Calculated properties

| compound | symmetry | system | functional | result | experiment |
|---|---|---|---|---|---|
| tetragonal barium tungstate | - | - | DFT (r2SCAN) | calculated E$_g$ (direct) 5.28 eV | - |
| BIBO (bismuth triborate) | - | - | DFT (r2SCAN) | shallow-donor binding energy in the hydrogenic effective-mass approximation 267.45 meV; effective Bohr radius of a hydrogenic donor 3.6 angstrom; effective static dielectric constant seen by a point charge 8.1 | - |
| Na$_2$MgCl$_4$ | #55 | - | r2SCAN+rVV10 | volume 21.7 A^3/atom | - |
| PdAl | P213 | - | DFT (r2SCAN) | volume 14.4 A^3/atom | - |
| LiAgO | #139 | - | DFT (r2SCAN) | formation energy -1.12 eV atom⁻¹ | - |
| Cu3I2Cl | C2/m | - | r2SCAN+rVV10 | volume 24.4 A^3/atom | - |
| Ba$_2$Pd$_2$Al | #43 | (111) slab, another cut | DFT (r2SCAN) | specific surface energy 0.61 J m-2 | - |
| LaMg$_2$ | #194 | - | DFT (r2SCAN) | net spin moment 0.00 μB/atom | - |
| KZnSb | #194 | - | DFT-PBE | density 3.87 g/cc; decomposition energy (negative if stable) -93 meV/atom; E$_{coh}$ 1.97 eV atom⁻¹ | - |
| GaN: GaN with 1 C, 1 Mg and 1 H added, and 1 Ga and 1 N removed, in charge state −1, structure 44299a | - | - | Our DFT code (PBEsol) | net change in energy since the start -0.40 eV | - |
| ε-titanium hydride | #139 | (101) slab | r2SCAN+rVV10 | E$_{vac}$ − E$_F$ 4.13 eV | - |
| LaScS$_3$ | #62 | - | DFT (r2SCAN) | formation energy -2.39 eV atom⁻¹ | - |
| InNbS$_2$ | #187 | (0001) slab | DFT (r2SCAN) | specific surface energy 0.24 J m-2 | - |
| slab of Si(111) (surface site fractions ⅔ F and ⅓ Cl, lattice strain +1%) | - | - | VASP (PBE) | E$_{graft}$ -0.767 eV per site; surface ionization potential 6.22 eV; electron affinity (EA) 5.71 eV | - |
| H$_2$N–Si–NH–Si(O)(O)–CH$_3$ surface dimer under +2% strain | - | - | Quantum ESPRESSO (PBE, equivalent core) | shift of the oxygen 1s core level -0.25 eV; Si 2p core-level shift of the right atom 3.21 eV | - |
| MgAu$_3$ | #139 | (116) slab | DFT (r2SCAN) | specific surface energy 1.00 J m-2 | - |
| In knock-out event in AlAs at +2.4% lattice strain | - | - | PBEsol with the dimer method | barrier for return to the original site 0.215 eV | - |
| PbZnF$_6$ | #148 | - | hybrid DFT (HSE06) | calculated bandgap 4.13 eV | - |
| CdGe$_2$O$_5$ | #2 | - | DFT (r2SCAN) | formation energy -1.71 eV atom⁻¹ | - |
| zinc blende boron phosphide | #216 | Be replacing B | the study of a defect (r2SCAN+rVV10, against HSE06's band edges) | defect formation enthalpy at mid-gap E$_F$ under the growth conditions most favourable to the defect 0.88 eV | - |
| CdTaF$_7$ | #74 | - | DFT (r2SCAN) | volume 18.5 A^3/atom | - |
| Sc$_5$Sn$_4$O$_8$F$_7$ | #1 | - | r2SCAN+rVV10 | volume 14.6 A^3/atom | - |
| SrNdNi$_2$ | #160 | - | DFT (r2SCAN) | formation energy -0.17 eV atom⁻¹ | - |
| LaAcAl$_2$O$_6$ | #225 | - | DFT (r2SCAN) | net spin moment 0.00 μB/atom | - |
| thallium tetrathiophosphate (Tl$_3$PS$_4$) | #217 | - | rev-vdW-DF2 | density 5.86 g/cc; decomposition energy (negative if stable) 51 meV/atom | Tl3PS4 (K3PS4 type, Pnma): density 6.04 g/cm³ (X-ray density, X-ray diffraction) |
| BaMo$_4$P$_4$ | #65 | - | DFT-PBE | calculated bandgap 0.00 eV | - |
| AcAuSb | #194 | - | DFT (r2SCAN) | formation energy -1.08 eV atom⁻¹ | - |
| SiHMe2(NMe2), 150 °C | - | - | B3LYP-D3(BJ) saddle energies with OrbMol vibrations in transition-state theory | log₁₀(selectivity for oxide) 9.42 | - |
| RbNaMg$_2$H$_6$ | #123 | - | DFT (r2SCAN) | ε$_{inf}$ 3.37; min ω$_{opt}$(Γ) 63 cm-1; highest optical phonon frequency for q → 0 including the nonanalytic term 1608 cm-1 | - |
| tetragonal bismuth oxyiodide | - | (001) slab | HSE06, with the vacuum from r2SCAN+rVV10 | HSE06 ionization potential 6.85 eV; depth of the HSE06 conduction band edge below the vacuum level at the most stable surface 4.42 eV | - |
| BaCa$_4$Te$_5$ | #166 | - | hybrid DFT (HSE06) | calculated E$_g$ (direct) 3.01 eV | - |
| cubic perovskite RbPaO$_3$ | - | (100) slab | DFT (r2SCAN) | IP 4.14 eV | - |